DFT (PBE) predicts that tetragonal Ir<sub>2</sub>RhAl<sub>3</sub> (space group P4/mmm, no. 123) (remark: without LO-TO splitting) has a highest phonon wavenumber at q = 0 (without LO–TO splitting) of 414 cm-1.
DFT (PBE) gives monoclinic GaAlN<sub>2</sub> (space group Cm, no. 8) (50% unlike-species pairs, Cm ordering) a calculated density of 4.626 g/cm^3, an avg. NN distance r<sub>NN</sub> of 1.918 angstrom, an a of 11.65 angstrom, a unit cell dimension b of 3.173 angstrom, a unit cell dimension c of 7.522 angstrom and a conventional-cell β of 105.0 degrees.